Computed values

Mg5Pt6Al intermetallic (space group Immm, orthorhombic), (001) face, 12.4 Å film by r²SCAN+SOC => electronic density of states near the Fermi level (within about 0.2 eV) 0.405 states/eV per atom
Pt2Te3 (platinum telluride) (space group C2/m, monoclinic), Ge at the Pt position (next to 3 Pt and 3 Te), 1 in 12 by optB88-vdW => electronic density of states near the Fermi level (within about 0.4 eV) 0.362 states/eV per atom
GaKPo2 (space group I4/mcm, tetragonal), (101) face, 8.2 Å film by DFT (r2SCAN) => E_vac − E_CBM 3.36 eV
CrMo2CN2 (space group P-6m2), (11-20) surface, 7.0 Å film by hybrid DFT (HSE06) => vacuum work function 4.50 eV
K3Sb2 (potassium antimonide) (space group C2/c, monoclinic), Sr at the K position (14-fold site), 1 in 18 by DFT (r2SCAN) (remark: doubtful: the average over energy may be far from the value at the Fermi level itself, and can even change the other way) => electronic density of states near the Fermi level (within about 0.4 eV) 0.628 states/eV per atom
Zr6Pb2O (zirconium lead oxide) (space group P4/mnc, tetragonal), neutral O self-interstitial, 36-atom cell by DFT (r2SCAN) => maximum host-atom displacement Δr_max 0.442 Å
ZrNb2N3 (zirconium niobium nitride) (space group R32, rhombohedral) by r²SCAN+SOC => electronic density of states near the Fermi level (within about 0.4 eV) 0.331 states/eV per atom
WNiRu3 intermetallic (space group Cm, monoclinic) by PET-OMat-S (machine-learned potential) => compression modulus 270 GPa
Y3NiIn5 intermetallic (space group P-62m, hexagonal), (10-10) face, 6.4 Å film by DFT (PBEsol) => vacuum work function 3.74 eV
Nb2Cu3Al intermetallic (space group P63/mmc, hexagonal), (10-10) face, 4.3 Å film by HSE12s (remark: doubtful) => electronic density of states near the Fermi level (within about 0.2 eV) 0.293 states/eV per atom
Co7Pd2Ni5 intermetallic (space group P3m1, trigonal), Au at the Pd position (next to 6 Ni and 6 Pd), 25% Au by r²SCAN+rVV10 => electronic density of states near the Fermi level (within about 0.4 eV) 0.972 states/eV per atom, spin polarization around the Fermi energy -70.24 %, total spin moment per cell 33.95 μ_B, maximum site-projected spin moment 2.009 μ_B
ZrAg2RbCsTe4 (space group P2, monoclinic), neutral Ag-on-Zr antisite defect, 36-atom cell by DFT (PBEsol) (remark: doubtful: the moment doesn't fit the electron count, so bands are partly filled on this k-mesh) => total spin moment per cell 1.412 μ_B, maximum site-projected spin moment 0.153 μ_B
WAl3 intermetallic (space group Pmm2, orthorhombic), Ta at the W position, 1 in 8 by DFT (r2SCAN) => unit-cell edge length a 2.765 Å, lattice parameter b 4.585 Å, unit-cell edge length c 4.828 Å, ⟨d⟩ from the doped site to its 12 NNs 2.805 Å, per-atom volume change ΔV/V0 0.791 %
HfZr2TiN4 (space group P4mm), (110) surface, 9.0 Å film by hybrid DFT (HSE06) => electronic density of states near the Fermi level (within about 0.2 eV) 0.304 states/eV per atom
SrCoRh4P2 (strontium cobalt rhodium phosphide) (space group Immm, orthorhombic) by DFT (r2SCAN) => mean atomic volume 15.1 Å³/atom
Ba4SiGe (space group R-3m) by optB88-vdW (remark: doubtful) => computed largest Eg near the Fermi energy 0.221 eV